First-principles data

Q: What does r2SCAN give for SnHgAg2S3Se in Cm?
A: The a-axis length is 8.290 Å, the b lattice parameter is 8.166 Å, the lattice parameter c is 7.298 Å, the crystallographic density Dx is 5.781 g/cc, the average nearest-neighbor distance is 2.490 Å and the lattice angle β of the conventional cell is 124.3 degrees.